DFT results

Formula; Space group; Case; Theory; Remark; Result
the reaction Al(Me-amd)Cl2* → Al(Me-amd)Cl* + Cl* on Al/Cu-terminated η2-CuAl(001) (axes b < c < a); -; Me-amd: N,N'-dimethylacetamidinate; optB88-vdW//rev-vdW-DF2; the same calculation in rev-vdW-DF2 missed its lab check; "transition-state energy relative to the adsorbed reactant 0.23 eV; transition-state energy referenced to the vapour-phase reactant -1.95 eV"
amorphous ternary oxide containing indium and zinc in a mole ratio of 2 to 1; -; "O atom (neighbours Zn at 1.96 Å (which has 4 O), In at 2.16 Å (5 O), In at 2.31 Å (5 O), In at 2.38 Å (6 O); 2.37 Å from the defect) at an O vacancy (charge +2; the missing O was bonded to 4 In; nearest metals In at 2.0 Å, In at 2.1 Å, In at 2.3 Å, In at 2.6 Å and In at 3.4 Å)"; LAK with a full core hole on r²SCAN geometries; "such values missed their lab check; a learned potential made the glass"; "O K-edge onset energy relative to that of the same atom in the defect-free cell -0.33 eV; E_centroid(with defect) − E_centroid(without defect) for the same atom's O K-edge absorption 0.08 eV"
amorphous oxide with a metal composition of In:Ga:Zn = 1:3:6; -; Zn atom (bonded to 4 O at 1.93 to 2.03 Å) (the higher in coupling of 2 such), no defects, quench #8; r²SCAN; "such values missed their lab check; a learned potential made the glass"; "⁶⁷Zn NMR quadrupolar coupling parameter C_Q 25.9 MHz; EFG tensor asymmetry 0.46"
a free-standing (-111) film of 6 cation layers cut from monoclinic (P21/c) Hf0.5Zr0.5O2; -; Hf and Zr in alternate planes, bare, doped with 1 Ta for Hf and 1 N for O per 44 Å² cell, dopants in the middle layers; r²SCAN+rVV10; not checked against measurements; "shortest tantalum–nitrogen distance 1.99 Å; average bond vector change in regions remote from the dopants 0.01 Å"
HF* → F* + H* on Al-terminated Ni2Al3(10-11); -; -; rev-vdW-DF2; not checked against measurements; surface reaction energy ΔE, each adsorbate in its own cell -2.16 eV
InGaZnO4; #10; (V_In–Sn_Ga) defect complex, with an ordered cation distribution, In sublattice site surrounded by 6 O at 2.19 Å on average, net spin moment 1 μB when the charge is -1 and 0 μB when it is -2; HSE06; the same atoms are lower as another defect; "(−2/−1) double acceptor level above the valence band 1.22 eV; (−2/−1) double acceptor level below the conduction band 1.80 eV"
orthorhombic (Pca2_1) Hf0.5Zr0.5O2(001) ferroelectric capacitor with Ti-terminated TiN(111) electrodes at zero bias; -; 8 cation planes thick, ordered alloy, rock-salt TiN strained to fit the film, abrupt single-domain model, polarization counted from cubic fluorite, with 1/2 O removed and 1/2 F added for each outermost cation at its top interface, polarized away from the top interface; LDA on r²SCAN+rVV10 geometries; "not checked against measurements; the film became distorted at an interface; the reference film became distorted at an interface; includes any change in the interface's reconstruction"; energy change from the stoichiometric interface (relative to O2 and F2 at 0 K, uncorrected) 0.97 eV per O replaced
gas-phase ligand metathesis Al(N(CH3)2)3 + Si2H6 → AlH(N(CH3)2)2 + CH3N(CH3)SiH2SiH3; -; -; transition-state theory with Eckart tunneling on ωB97M-V//ωB97X-D3(BJ); not checked against measurements; "log₁₀ of the second-order rate constant (cm³ molecule⁻¹ s⁻¹) in the infinite-pressure limit at 100 °C -17.7; log₁₀ of the second-order rate constant (cm³ molecule⁻¹ s⁻¹) in the infinite-pressure limit at 200 °C -17.1; log₁₀ of the second-order rate constant (cm³ molecule⁻¹ s⁻¹) in the infinite-pressure limit at 300 °C -16.8; log₁₀ of the second-order rate constant (cm³ molecule⁻¹ s⁻¹) in the infinite-pressure limit at 400 °C -16.5"